Simulation summary

compound & system & functional & remark & binding energy (positive if bound) relative to interstitial H 9.5 Å into the Si0.75Ge0.25 (Fermi level at the VBM of Si0.75Ge0.25) [eV] & binding energy (positive if bound) relative to interstitial H 9.5 Å into the Si0.75Ge0.25 (Fermi level at mid-gap of Si0.75Ge0.25) [eV] & binding energy (positive if bound) relative to interstitial H 9.5 Å into the Si0.75Ge0.25 (Fermi level at the CBM of Si0.75Ge0.25) [eV] \\
\hline
SiO$_2$ on strained Si$_{0.75}$Ge$_{0.25}$(110), lattice-matched in-plane to Si & Si dangling bond (backed by three Si, a centre of the Pb family) with added H near the interface, 1.0 Å into the Si0.75Ge0.25 from interface 1 & HSE06 & one site in one model; a lower structure may be missing; this method missed its lab check & 2.27 & 2.72 & 2.08 \\